{"compound": "SnSTe", "space_group": "P3m1, No. 156", "method": "r2SCAN+D3(BJ)", "remark": "doubtful: it includes the strain energy of another functional's geometry", "energy of formation [eV/atom]": -0.25}
{"compound": "TaWSe2S2", "space_group": "P-6m2, No. 187", "system": "m/n superlattice, m = 2, n = 2", "method": "PBE+D3(BJ)", "energy of formation [eV/atom]": -0.88}
{"compound": "ordered AlAs0.5P0.5", "space_group": "R3m, No. 160", "system": "m/n superlattice, m = 1, n = 1", "method": "GFN1-xTB (tight binding)", "elastic Debye temperature [K]": 393.8}
{"compound": "Zr3CN", "space_group": "R-3", "method": "DFT (PBEsol)", "volume [Å³/atom]": 14.6}
{"compound": "MoSe2 (molybdenum diselenide)", "system": "2D sheet, bilayer, 180° twist, Se above a hollow site", "method": "PBE+D3(BJ)", "electron affinity [eV]": 3.89}
{"compound": "BiScO3 (bismuth scandate)", "space_group": "R3m, No. 160", "method": "MACE-MPA-0+D3(BJ) (machine-learned potential)", "energy of formation [eV/atom]": -2.57}
{"compound": "GeSb2Se4", "system": "2D sheet, 2L, θ = 0°, Se aligned over a deeper Se atom", "method": "MS2", "remark": "doubtful", "work function [eV]": 4.51}
{"compound": "ordered Hg0.5Zn0.5Se0.5Te0.5", "space_group": "R3m, No. 160", "method": "PET-OMat-S (machine-learned potential)", "volume [Å³/atom]": 30.1}
{"compound": "ordered PbSnTe0.5S0.5Se", "space_group": "P4/mmm, No. 123", "system": "m/n superlattice, m = 3, n = 3", "method": "rev-vdW-DF2", "energy of formation [eV/atom]": -0.51}
{"compound": "HfMoCN", "space_group": "P-3m1, No. 164", "system": "m/n superlattice, m = 4, n = 4", "method": "DFT (PBE)", "energy of formation [eV/atom]": -0.42}
{"compound": "Mg2Pt2TlHgSi2", "space_group": "P3m1, No. 156", "system": "m/n superlattice, m = 3, n = 3", "method": "DFT (PBE)", "density of states within about 0.4 eV of the Fermi level [states/eV per atom]": 0.363}
{"compound": "MoGeSi", "space_group": "I4mm", "method": "DFT (PBE)", "lattice constant a [Å]": 3.277, "lattice constant c [Å]": 8.083, "density [g/cm³]": 7.522, "mean distance to the nearest neighbour [Å]": 2.638, "mean distance from Mo to its 10 nearest neighbours [Å]": 2.678}
{"compound": "NaBiTeSe", "space_group": "P3m1", "system": "2 + 2 superlattice", "method": "DFT (PBE)", "energy of formation [eV/atom]": -0.49}
{"compound": "Fe2Pt4CuNi", "space_group": "P4/mmm, No. 123", "system": "m/n superlattice, m = 1, n = 1", "method": "EAM (force field)", "remark": "not the ground state", "elastic constant C44 [GPa]": 85.88, "Poisson's ratio (Hill average)": 0.378, "longitudinal speed of sound in a polycrystal [km/s]": 4.128, "transverse speed of sound in a polycrystal [km/s]": 1.827, "elastic Debye temperature [K]": 262.6}
{"compound": "ordered Hg0.5Zn0.5Se", "space_group": "R3m, No. 160", "method": "MACE-MPA-0 (machine-learned potential)", "energy of formation [eV/atom]": -0.44}
{"compound": "MnCuCdAl", "space_group": "P4mm, No. 99", "method": "SevenNet-l3i5 (machine-learned potential)", "volume [Å³/atom]": 14.9}
{"compound": "ordered Cd0.25Zn0.75Se0.5Te0.5", "space_group": "P3m1, No. 156", "method": "DFT-LDA", "volume [Å³/atom]": 25.6}
{"compound": "FeCoPd2B4", "space_group": "Pm, No. 6", "method": "vdW-DF-cx", "remark": "doubtful: it includes the strain energy of another functional's geometry", "energy of formation [eV/atom]": -0.24}
{"compound": "BaSrTiSnO6", "space_group": "P4/mmm, No. 123", "system": "m/n superlattice, m = 2, n = 2", "method": "SevenNet-l3i5 (machine-learned potential)", "volume [Å³/atom]": 13.5}
{"compound": "ordered HfSn0.5Si0.5O4", "space_group": "P-1, No. 2", "system": "m/n superlattice, m = 1, n = 1", "method": "PW91", "hole mass (harmonic mean over directions) [m_e]": 2.096}
{"compound": "ordered Sn0.5Ge0.5O2", "space_group": "P-42_1m, No. 113", "method": "r2SCAN meta-GGA", "lattice constant a [Å]": 4.588, "lattice constant c [Å]": 6.100, "density [g/cm³]": 6.604, "mean distance to the nearest neighbour [Å]": 1.923, "mean distance from Ge to its 6 nearest neighbours [Å]": 1.915}
{"compound": "W2VCrN4", "space_group": "P2/m, No. 10", "system": "m/n superlattice, m = 1, n = 1", "method": "DFT (PBE)", "density [g/cm³]": 11.63, "mean distance to the nearest neighbour [Å]": 2.112, "lattice constant a [Å]": 4.831, "lattice constant b [Å]": 2.807, "lattice constant c [Å]": 5.544, "β of the conventional cell [°]": 90.01}
{"compound": "GaSe (gallium selenide)", "system": "2D sheet, 2L, θ = 0°, Se-over-hollow registry", "method": "HSE06@PBE", "electron affinity [eV]": 3.66}
{"compound": "LaYH2O4", "space_group": "Pm, No. 6", "system": "m/n superlattice, m = 1, n = 1", "method": "DFT (PBE)", "mean electron mass [m_e]": 0.52}
{"compound": "CdAg", "space_group": "P-6m2, No. 187", "system": "m/n superlattice, m = 1, n = 1", "method": "DFT (PBE)", "remark": "doubtful", "resistivity times mean free path, ρλ (mean over directions) [10⁻¹⁶ Ω m²]": 8.873, "resistivity times mean free path, ρλ (in the basal plane) [10⁻¹⁶ Ω m²]": 8.487}
{"compound": "NbWS2Se2", "space_group": "Pm, No. 6", "method": "r2SCAN meta-GGA", "remark": "doubtful: it includes the strain energy of another functional's geometry", "energy of formation [eV/atom]": -0.94}
{"compound": "TaVCN", "space_group": "P3m1", "method": "DFT-LDA", "remark": "doubtful: it includes the strain energy of another functional's geometry", "energy of formation [eV/atom]": -0.99}
{"compound": "PbHgTe2", "system": "2D sheet, 2L, θ = 0°, Te-over-hollow registry", "method": "r2SCAN+D3(BJ)", "remark": "doubtful", "computed band gap [eV]": 0.58}
{"compound": "AgIr", "space_group": "P4/nmm, No. 129", "system": "m/n superlattice, m = 2, n = 2", "method": "DFT (PBE)", "energy of formation [eV/atom]": 0.19}
{"compound": "InGaSSe", "system": "sheet, two layers, turned 180°, S over Se", "method": "PBE+D3(BJ)", "remark": "doubtful", "ionization energy [eV]": 5.33}
{"compound": "MoS2 (molybdenum disulphide)", "system": "2D sheet, double layer, interlayer rotation 180°, S at the Mo top site", "method": "HSE03", "ionization energy [eV]": 5.75}
{"compound": "In2GaP2Sb", "space_group": "P3m1", "method": "DFT (PBEsol)", "lattice constant a [Å]": 4.194, "lattice constant c [Å]": 10.41, "density [g/cm³]": 5.060, "mean distance to the nearest neighbour [Å]": 2.507, "mean distance from P to its 4 nearest neighbours [Å]": 2.511}